Computed values

formula	space group	theory	result
Sc2Zr3Ru2	C2/m, no. 12	r2SCAN meta-GGA	absorption cross section per unit volume of a small sphere in water from 400 to 700 nm 13 μm²/μm³; absorption cross section per unit volume of a small sphere in water from 700 to 1350 nm 4.8 μm²/μm³
BaSrCdSb2	Cmc21	HSE06 hybrid DFT	calculated smallest direct gap 1.13 eV; calculated band gap with SOC 0.74 eV; calculated Eg^dir (with SOC) 0.95 eV
ScIrAl2	Cmcm	r2SCAN meta-GGA	spectral width of the hyperbolic regime 0.00 eV; ⟨ε2^inter⟩ (800–2500 nm) 32
ZrFe4B2	P42/mnm, no. 136	r2SCAN meta-GGA	Fe–B nearest-neighbor distance 2.14 angstrom; Zr–B nearest-neighbor distance 2.63 angstrom
La3ZnN	Pnma, no. 62	r2SCAN+rVV10	imaginary dielectric function ε2 (interband only) at 3 eV 6.9; imaginary dielectric function ε2 (interband only) at 5 eV 5.5
Zr3Cu4Al2	C2/m	r2SCAN meta-GGA	enthalpy of formation -0.30 eV atom⁻¹
Sr2GaSbAs	P21/m, no. 11	r2SCAN+rVV10	plasma frequency 2.25 eV; Fermi velocity vF (rms) 3.84 ×10⁵ m/s; ρ·λ 38.7 ×10⁻¹⁶ Ω m²; smallest principal plasma frequency 0.68 eV; maximum plasma frequency 3.47 eV; ρλ product along the best axis 16.6 ×10⁻¹⁶ Ω m²
Zn2CrTa2O8	C2/c, no. 15	r2SCAN+U	energy separation to the next valence band of the same spin 1.13 eV